Computed values

compound; symmetry; case; functional; cell parameter a [Å]; cell parameter along the b axis [Å]; lattice parameter c [Å]; ρ [g/cm^3]; avg. NN distance r_NN [Å]; minimum first-shell coordination distance d_min of Hg [Å]
Cd₃Hg₂S₂Te₃; Cm, no. 8; biaxially strained by +3% in the (001) plane; LDA; 23.38; 4.487; 5.849; 6.652; 2.625; 2.547